Computed values

Compound  Symmetry  System  Method  Result
Cr4Fe  C2/m  (001) surface, 9.5 Å film  GGA-PBEsol  surface energy 3.62 J/m2
LaIrO4 (lanthanum iridium oxide)  P21/c, monoclinic  Ru on the Ir site, site fraction 1/4  GGA-PBEsol  density of states within about 0.4 eV of the Fermi level 0.596 states/eV per atom; spin polarisation near the Fermi level -5.30 %; net spin moment of the cell 0.762 μB; largest spin moment on one atom 0.687 μB